Simulation summary

crystal; symmetry; functional; result
orthorhombic LaNiAg; #63; r2SCAN; "shear elastic modulus 22.8 GPa; Young's modulus E 61.5 GPa; lateral contraction ratio ν 0.35; ρ_calc 7.96 g/cm3; bulk modulus 67.4 GPa; AU 0.29"
orthorhombic YPtSi2; #71; r2SCAN; "stiffness matrix element C44 97.2 GPa; stiffness matrix element C55 58.9 GPa; stiffness matrix element C66 76.9 GPa"